First-principles data

Li2BeSiTe4 (P1, #1), (001) plane strained biaxially by +3% | DFT-PBEsol | energy difference ΔE with respect to the unstrained lattice: 4.085 meV/atom | ⟨σ∥⟩ (tension positive): 0.855 GPa
Ga2Al4N3P3 (Cm, #8), (100) plane strained biaxially by -1% | PET-OMAD-S (machine-learned potential) | energy difference ΔE with respect to the unstrained lattice: 2.247 meV/atom | ⟨σ∥⟩ (tension positive): -2.360 GPa